CrHO2 (Cc) by PBEsol+DMFT -> largest lasting moment of a d shell in the paramagnet 2.931 μB, largest instantaneous moment of a d shell 3.065 μB